## 2H-AlN, germanium-on-aluminum substitution neighboring interstitial hydrogen, charge +1, spin 1/2, about Cs symmetry, nucleus: Al with 4 N at 1.88 to 1.96 Å and 1 H at 1.99 Å, 1.99 Å from the atom with the most spin, mean of 2 alike
DD-PBE0 on HSE06 geometries results
remark: this charge is never the stable one
aluminum-27 nuclear quadrupole coupling eQV_zz/h: 6.48 MHz
Voronoi spin population of the atom: 0.004 electrons